Formula; Case; Method; Remark; Result
O_i in amorphous InGaZnO₄ generated with a cooling rate of 3 K/ps; avg. over sites; HSE06 (relaxed in HSE06) + transition-state theory with r2SCAN prefactors; "a learned potential made the glass; not checked against measurements; it may sooner change its charge at some sites; a lower hop is often missed"; "log10 of the excess O²⁻ hopping rate in s⁻¹ over the lowest barrier, charge state -2, at 100 °C 2.5; log10 of the excess O²⁻ hopping rate in s⁻¹ over the lowest barrier, charge state -2, at 250 °C 5.4; log10 of the excess O²⁻ hopping rate in s⁻¹ over the lowest barrier, charge state -2, at 400 °C 7.0"
single Co adatom on a MoSe₂ monolayer; -; r2SCAN+rVV10; "this method missed its lab check on barriers; assumes that the spin changes freely along the path"; hopping barrier along the easiest diffusion direction 0.681 eV
near-interface V_O, a-Al₂O₃ on bixbyite In₂O₃(001); bixbyite In₂O₃, 2.5 Å from interface 2, In CN = 4; TASK; "one site in one model; shallow levels aren't counted"; "stable defect charge at EF = 0, with EF measured from the VBM of bixbyite In₂O₃ 2 e; most stable charge state for EF at the bixbyite In₂O₃ CBM 0.00 e"
gaseous GaMe(nPr); name: methyl(propyl)gallium; G0W0@ωB97X-D3(BJ)//ωB97X-D3(BJ); not checked against measurements; "vertical ionization energy from occupied level 1 (counted from the HOMO, degenerate levels as one) 7.0 eV; vertical ionization energy from occupied level 2 (counted from the HOMO, degenerate levels as one) 9.2 eV; vertical ionization energy from occupied level 3 (counted from the HOMO, degenerate levels as one) 9.7 eV; vertical ionization energy from occupied level 4 (counted from the HOMO, degenerate levels as one) 12.2 eV; vertical ionization energy from occupied level 5 (counted from the HOMO, degenerate levels as one) 12.3 eV; vertical ionization energy from occupied level 6 (counted from the HOMO, degenerate levels as one) 12.8 eV"
c-boron nitride; Ti at an interstitial site, electrically neutral, 1x10^20 defects/cc; PBEsol (partly with r2SCAN force constants) + T-matrix and Boltzmann transport; "the same calculation in r2SCAN missed its lab check; from a small supercell, whose images affect the defect strongly"; "phonon thermal conductivity at room temperature with mean free paths limited to 20 nm by boundary scattering 48.0 W/(m K); phonon thermal conductivity at room temperature with mean free paths limited to 100 nm by boundary scattering 97.8 W/(m K); phonon thermal conductivity at room temperature with mean free paths limited to 1000 nm by boundary scattering 161 W/(m K)"
C impurity at the Σ19 (331)/[1-10] symmetric tilt boundary of fcc Cu; interstitial site, solute coverage 3.59 atoms/nm²; LAK + Landauer transport; "the same calculation in r2SCAN missed its lab check on pure metals' clean boundaries; may not be converged"; "impurity-induced excess boundary resistance (resistance × area) 0.153 fΩ m²; resistance-area product 0.417 fΩ m²; mean electron reflectance 32.5 %; Landauer–Büttiker conductance per unit area 0.7800 ×10¹⁵ S/m²"
O vacancy near the SiO₂/Al₀.₂₅Ga₀.₇₅N interface, polar faces of Al₀.₂₅Ga₀.₇₅N; 3.0 Å into the amorphous SiO2 from interface 1, the metal face, (0001), of Al0.25Ga0.75N against SiO2, total charge 0, reaction: Si-Si + H2 → Si-H + H-Si; r2SCAN+rVV10; "one path at one site in one model; not checked against measurements"; "ETS − EIS 0.56 eV; reverse energy barrier 1.84 eV; reaction energy -1.28 eV"
Sb3 cluster adsorbed on clean InP(110); most favorable lying-down configuration; r2SCAN+rVV10; -; "shortest Sb-Sb bond length in the cluster 2.86 Å; shortest interatomic distance to P in the surface 2.52 Å; Σq_Bader over the cluster atoms 0.17 e; sum of the Hirshfeld spin moments of the cluster atoms 0.8 μ_B; E_adh (vs. isolated cluster at its as-adsorbed geometry, positive if bound) 4.03 eV"